Simulation summary

Cd₂Zn₂S₃Se (Cmm2), uniaxial strain ε = +2.4% along [010]; r²SCAN; static dielectric constant κ 9.4
KAgTl₂O₂ (Cm), at the lattice parameters of KNaTl₂O₂; PBEsol (remark: doubtful); static dielectric constant κ 16.9
CsK3H4 (I4/mmm); r²SCAN; static dielectric constant κ 10.9
RbKBaSrI6 (R3); PBEsol; static dielectric constant κ 6.3